First-principles data

ZrSc3Au4 (space group I4mm) by revTPSS (remark: doubtful: it includes the strain energy of another functional's geometry) → energy of formation -0.56 eV per atom
ZnInAlSe2S2 (space group C2) by PET-OMAD-S (machine-learned potential) → energy of formation -0.75 eV per atom
Ti3Ir2CoAl3 (space group P-62m) by SevenNet-l3i5 (machine-learned potential) → energy of formation -0.84 eV per atom
ScIr2Ga (space group Fm-3m) by DFT (PBEsol) → energy of formation -0.79 eV per atom
Na4OCl2 (space group I4/mmm) by N12 → energy of formation -1.46 eV per atom
Be2ZnCdSe4 (space group Pc) by hybrid DFT (HSE06) → energy of formation -0.85 eV per atom
As2ZrO5 (space group Cmc21) by optB86b-vdW (remark: doubtful: it includes the strain energy of another functional's geometry) → energy of formation -2.10 eV per atom
ScZrMn4 (space group F-43m) by SevenNet-l3i5 (machine-learned potential) → energy of formation -0.22 eV per atom